Formula  Case  Method  Remark  Local magnetic moment on the In atom from Hirshfeld partitioning [μB]  N↑ − N↓ [μB]
In adatom on a free-standing 1T-HfSe<sub>2</sub> monolayer containing a single top-layer Se vacancy  at the transition state for passing through  r²SCAN+rVV10  the spin state depends on the k-mesh  0.01  1